Computed values

Formula; Symmetry; Functional; Remark; net spin moment [μ_B/atom]
Dy2SrO4; Pnma, No. 62; PBE0; 4f moments left out; 0.00
GaTa; P4/mmm, No. 123; DFT (r2SCAN); -; 0.00